DFT results

bare Ru(0001), reaction [C8H17S]* + RuO4 → [C8H17S]ORuO3* at a full inhibitor layer of 1-octanethiol (bound by OctSH → C8H17S* + ½ H2; 5.7 per nm²), 1.57 nm² cell, gas at 10 Pa
functional: transition-state theory on r2SCAN+rVV10
remark: not checked against measurements; from a constrained structure, not a true saddle; the adsorbed precursor is ionized, so this holds only at about one per cell; the top may be a constrained point on the way into the layer; with estimated vibrations
log10(ν / s⁻¹) of the reaction out of the adsorbed state at 250 °C: 12.1
lg(k/s⁻¹) for the reaction starting from the adsorbed state, 250 °C: 3.2

non-crystalline SiO$_2$ with 4.1 surface OH groups per square nanometer, dicarbonyl(methylcyclopentadienyl)(nitrosyl)molybdenum adsorbed on a full inhibitor layer of acetic acid (bound by AcOH + OH* → C2H3O2* + H2O; 3.4 per nm²), less one molecule per cell,, 1.45 nm² supercell
functional: optB88-vdW//r2SCAN+rVV10
remark: not checked against measurements; one patch of a glass that a learned potential made; the slab has a lower form
molecular adsorption energy, E(surface + molecule) − E(surface) − E(molecule): -0.95 eV

surface-hydroxylated ($\bar{1}$11)-oriented monoclinic HfO$_2$ carrying 2.3 terminally bound and 2.3 bridged OH per nm², reaction Ru(tmm)(CO)3 → Ru(tmm)(CO)2* + CO (Ru(tmm)(CO)3 = tricarbonyl(trimethylenemethane)ruthenium) at a full inhibitor layer of (dimethylamino)trimethylsilane (bound by SiMe3(NMe2) + H* → SiC3H9* + C2H7N; 3.1 per nm²), 1.31 nm² surface unit cell, gas-phase pressure of 10 Pa
functional: transition-state theory on ωB97M-V//r2SCAN+rVV10
remark: not checked against measurements; from a constrained structure, not a true saddle; with estimated vibrations
Arrhenius activation energy E$_a$ with the adsorbed state as initial state, T = 250 °C: 4.53 eV
lg(k/s⁻¹) for the reaction starting from the adsorbed state, 250 °C: -30.8
log10 of the reactive uptake coefficient at 250 °C: -44.8

bare Cu(111), (1,3-cyclohexadiene)(methylcyclopentadienyl)iridium adsorbed on a full inhibitor layer of aniline (bound by aniline → C6H6N* + ½ H2; 5.4 per nm²), less one molecule per cell,, 1.48 nm² cell, gas at 10 Pa
functional: transition-state theory on optB88-vdW//r2SCAN+rVV10
remark: not checked against measurements; with estimated vibrations
log10 of the equilibrium site occupancy (fraction of sites) by the intact molecule at 250 °C, neglecting reactions: -7.6

bare TiN(100), reaction [C7H8N]* + MoCl5 → Cl* + [C7H8N]MoCl4* at a full inhibitor layer of p-toluidine (bound by toluidine → C7H8N* + ½ H2; 5.6 per nm²), less one molecule per cell,, 1.78 nm² cell
functional: r2SCAN+rVV10
remark: not checked against measurements; the top may be a constrained point on the way into the layer; the top of the way in, as none of the reaction's own was located
transition-state energy relative to the separated reactants: 0.46 eV

amorphous Al$_2$O$_3$ slab terminated by 7.2 F per nm², bis(ethylbenzene)molybdenum adsorbed, 2.22 nm² supercell
functional: HSE06-D3(BJ)//r2SCAN+rVV10
remark: not checked against measurements; a structure isn't fully relaxed; one patch of a glass that a learned potential made; the slab has a lower form
molecular adsorption energy, E(surface + molecule) − E(surface) − E(molecule): -1.40 eV

β-Si$_3$N$_4$(0001) surface terminated with 6.0 Si-H and 6.0 NH groups per nm², reaction Si-H* + MoCl5 → Si-Cl* + MoHCl4, 1.50 nm² supercell
functional: r2SCAN+rVV10
newly formed Si-Cl bond length in the product: 2.09 angstrom

(2×1) oxygen-covered Mo(110) surface (½ ML in threefold sites), bis(cyclopentadienyl)ruthenium adsorbed, 1.12 nm² surface unit cell, gas-phase pressure of 10 Pa
functional: transition-state theory on r2SCAN+rVV10
remark: not checked against measurements
log10 of the equilibrium site occupancy (fraction of sites) by the intact molecule at 250 °C, neglecting reactions: -5.0